DFT results

Calculations on a neutral Ge interstitial in La3Pt4Ge2 (C2/m) (27-atom cell) with DFT (LDA) yield a density of electronic states g(E) within roughly 0.4 eV on either side of the Fermi level of 0.564 states/eV per atom.
With DFT-PBEsol, we obtain for WNi7 (P-6m2) (remark: doubtful: the average over energy may be far from the value at the Fermi level itself, and can even change the other way) a density of electronic states g(E) within roughly 0.4 eV on either side of the Fermi level of 1.281 states/eV per atom.
Calculations on a neutral Al-on-Fe antisite defect in tetragonal FeAlGe (I4mm) (27-atom cell) with DFT-r2SCAN (remark: doubtful: the average over energy may be far from the value at the Fermi level itself, and can even change the other way) yield a density of electronic states g(E) within roughly 0.4 eV on either side of the Fermi level of 0.212 states/eV per atom and a spin polarisation near the Fermi level of 59.59 %.
Calculations on a neutral B interstitial defect in rhombohedral Ca3Pd2 (R-3) (30-atom cell) with DFT-r2SCAN yield a density of electronic states g(E) within roughly 0.4 eV on either side of the Fermi level of 0.429 states/eV per atom.
With DFT-r2SCAN, we obtain for TaZn3 (P63/mmc) a density of electronic states g(E) within roughly 0.4 eV on either side of the Fermi level of 0.312 states/eV per atom.
With rev-vdW-DF2, we obtain for Cl replacing Se in hexagonal ordered ScSe0.5S0.5 (P6_3/mmc) (1 in 8) a density of electronic states g(E) within roughly 0.4 eV on either side of the Fermi level of 0.442 states/eV per atom.
Calculations on a neutral Mo-on-Ta antisite in Ta2MoN3 (P-6m2) (24-atom cell) with revTPSS yield a density of electronic states g(E) within roughly 0.4 eV on either side of the Fermi level of 0.369 states/eV per atom.
Calculations on orthorhombic Ti3Ir2PdZnIn2 (Amm2) with BLYP yield a density of electronic states g(E) within roughly 0.4 eV on either side of the Fermi level of 0.646 states/eV per atom.
With DFT-PBEsol, we obtain for Cr substituting for Sn in Ti3Sn (Pm-3m) (1 in 8) a density of electronic states g(E) within roughly 0.4 eV on either side of the Fermi level of 1.326 states/eV per atom.
Calculations on a neutral Pd-on-Y antisite defect (8-fold site) in orthorhombic Y3Ir2Pd (Cmmm) (24-atom cell) with DFT-r2SCAN yield a density of electronic states g(E) within roughly 0.4 eV on either side of the Fermi level of 0.440 states/eV per atom.
Calculations on trigonal HfZr2PtTe8 (P3m1) with SOGGA yield a density of electronic states g(E) within roughly 0.4 eV on either side of the Fermi level of 0.319 states/eV per atom.
Calculations on a neutral C vacancy (site 1 of 2) in Zr5C4N (C2/m) (30-atom cell) with DFT-r2SCAN yield a density of electronic states g(E) within roughly 0.4 eV on either side of the Fermi level of 0.221 states/eV per atom.
With SG4, we obtain for a neutral C interstitial defect in tetragonal Sc3Pd12Sb (P4/mmm) (32-atom cell) a density of electronic states g(E) within roughly 0.4 eV on either side of the Fermi level of 0.400 states/eV per atom.
Calculations on Ta replacing Mg in spinel Mg2VO4 (1 in 8) with DFT-r2SCAN yield a density of electronic states g(E) within roughly 0.4 eV on either side of the Fermi level of 0.208 states/eV per atom, a spin polarisation near the Fermi level of 100 %, a net spin magnetisation per cell of 7 μ_B and a max. atomic spin moment ms of 1.520 μ_B.
With DFT-HSE06, we obtain for Pb replacing Al in tetragonal TiAuAl (I4mm) (1 in 9) a density of electronic states g(E) within roughly 0.4 eV on either side of the Fermi level of 0.381 states/eV per atom.
Calculations on orthorhombic Ir5RhCo10 (C222) with DFT-r2SCAN yield a density of electronic states g(E) within roughly 0.4 eV on either side of the Fermi level of 0.944 states/eV per atom, a spin polarisation near the Fermi level of -44.14 %, a max. atomic spin moment ms of 2.119 μ_B and a formation energy referenced to the I-4m2 phases of Rh3Co5 and Ir3Co5 of -2.275 meV/atom.
Calculations on S replacing Se in tetragonal La5CSe4 (I4) (1 in 12) with rev-vdW-DF2 yield a density of electronic states g(E) within roughly 0.4 eV on either side of the Fermi level of 0.426 states/eV per atom.
Calculations on Co replacing Ni in tetragonal HfNiSi2 (P4/nmm) (1 in 8) with r2SCAN+rVV10 yield a density of electronic states g(E) within roughly 0.4 eV on either side of the Fermi level of 0.519 states/eV per atom, a spin polarisation near the Fermi level of 2.55 %, a net spin magnetisation per cell of 2.11 μ_B and a max. atomic spin moment ms of 1.075 μ_B.
With MS0, we obtain for Nb replacing Ta (site 1 of 2) in hexagonal Ta3AlB8 (P6/mmm) (1 in 12) a density of electronic states g(E) within roughly 0.4 eV on either side of the Fermi level of 0.238 states/eV per atom.
Calculations on a neutral Mg-on-Al antisite defect in monoclinic CaMgAl (C2/m) (36-atom cell) with DFT-PBEsol yield a density of electronic states g(E) within roughly 0.4 eV on either side of the Fermi level of 0.580 states/eV per atom.
With EV93, we obtain for orthorhombic Y2Zn3 (Cmcm) a density of electronic states g(E) within roughly 0.4 eV on either side of the Fermi level of 0.910 states/eV per atom.
With OFR2, we obtain for Sb replacing Pt in tetragonal Pt2Si (I4/mmm) (12.5% Sb) a density of electronic states g(E) within roughly 0.4 eV on either side of the Fermi level of 0.404 states/eV per atom.
With DFT-PBEsol, we obtain for Sn replacing Fe in L21 Co2FeSi (25% Sn) a density of electronic states g(E) within roughly 0.4 eV on either side of the Fermi level of 0.924 states/eV per atom, a spin polarisation near the Fermi level of -55.77 %, a net spin magnetisation per cell of 17.19 μ_B and a max. atomic spin moment ms of 2.813 μ_B.
With rVV10, we obtain for a neutral Se vacancy (site 6 of 7) in TaW3SSe7 (P3m1) (36-atom cell) a density of electronic states g(E) within roughly 0.4 eV on either side of the Fermi level of 0.240 states/eV per atom.